Crystal  Space group  Case  Method  Remark  Conduction band minimum below the vacuum level [eV]  experiment
MgGeO3 ilmenite  -  (10-11) face, 16.4 Å thin film  HSE06  -  2.70  -
Bi3SbTe6  P21/m  (0 1 0) face, 4.3 Å thin film  PBEsol  -  3.84  -
GeSiN2O  Cc  (010) surface, 11.3 Å film  MS1  -  3.75  -
VMo2O6  P42/mnm  (0 0 1) face, 4.2 Å thin film  HSE06  -  3.97  -
MnMg3O4  I4/mmm  (1 0 0) face, 6.4 Å thin film  r2SCAN+rVV10  not the ground state  1.93  -
Al2Ga2InN5  I4mm  (1 1 0) face, 4.3 Å thin film  LDA  -  4.01  -
Cu2MoSe4  -  sheet  r2SCAN  -  4.37  -
B1 SrS  -  (0 0 1) face, 14.9 Å thin film  PBEsol  -  2.23  -
zinc blende BP  F-43m  (1 1 0) face, 14.4 Å thin film  LDA  -  5.43  -
K2BC3N3  Fdd2  (0 1 0) face, 6.6 Å thin film  LDA  -  1.53  -
MoWSSe3  Pm  two-dimensional crystal, 1L  HSE06@PBE  doubtful  3.65  -
Ga2BAs3  I-4m2  (1 0 0) face, 3.8 Å thin film  LDA  -  4.00  -
ordered MgSe0.5Te0.5  P3m1  (11-20) face, 6.6 Å thin film  HSE06  -  2.93  -
cotunnite-type MnF2  -  (0 1 0) face, 10.5 Å thin film  HSE06  not the ground state  3.21  -
ordered Rb0.6Li0.4I  Immm  (0 1 0) face, 6.1 Å thin film  PBEsol  -  1.90  -
In2Ba3O4S2  I4/mmm  (1 0 1) face, 12.7 Å thin film  r2SCAN  -  3.94  -
Ga2In2SSe3  Pm  two-dimensional crystal, 2-layer  rev-vdW-DF2  doubtful  4.85  -
Na2KCsTe2  P-3m1  (10-10) face, 13.9 Å thin film  HSE12  -  2.40  -
PtHf3S8  -  neutral S vacancy (V_{S}) (site 4 of 4) in a sheet, calculated in a cell of 36 atoms  HLE16  doubtful  6.60  -
SnCd2S2Se  P3m1  (11-20) face, 9.9 Å thin film  HISS  -  3.96  -
zircon-type VTmO4  -  (1 0 0) face, 3.5 Å thin film  r2SCAN  -  5.74  -
zinc blende BeO  -  (1 1 0) face, 10.8 Å thin film  PBEsol  -  1.43  BeO (P63mc): electron affinity = 1.5 eV
RbPO3  P21/c  (100) surface, 11.9 Å film  PBEsol+D3(BJ)  -  1.21  -
SnIn2ZnSb4  I-42m  (1 0 0) face, 6.4 Å thin film  PBEsol  -  4.69  -
Hg2Zn3S5  Imm2  (100) surface, 3.9 Å film  PBEsol  -  3.91  -
RhSbSe4  C2/m  two-dimensional crystal, 4-layer  N12  -  4.52  -
TiRb2Br4I2  C2/m  (0 1 0) face, 7.5 Å thin film  PBEsol  -  4.83  -
GaInS3  Cmc21  two-dimensional crystal, 1L  rev-vdW-DF2  -  4.95  -
ordered PbSe0.5Te0.5  Pmn21  (1 0 0) face, 11.1 Å thin film  LDA  -  4.33  -
InSb3S6  Cmc21  two-dimensional crystal, 2-layer  r2SCAN  -  4.33  -
SnTiHfS6  R3  two-dimensional crystal, 1L  N12-SX  doubtful  5.70  -
Cd4HgS4Te  Imm2  (100) surface, 8.5 Å film  LDA  -  4.52  -